First-principles data

A surface Si atom (bonded to Cl and 2 Ge, and to O of the adsorbate; 1.7 Å below the adsorbate-free surface's top heavy atom) beside reacted N2O (split into N2 (with no bond to the surface) and O (on Si)) on chlorine-passivated Si0.5Ge0.5(100)-2×1 surface (one Cl on each dimer atom) (coverage 0.82 per nm²) was studied in r2SCAN+rVV10 (remark: one random arrangement of the alloy; other products may be lower), where its r(Si-Cl) equals 2.03 angstrom, its shortest Si–Ge bond length equals 2.38 angstrom, its longest Si–Ge bond length equals 2.46 angstrom and its surface–adsorbate Si–O bond length equals 1.63 angstrom.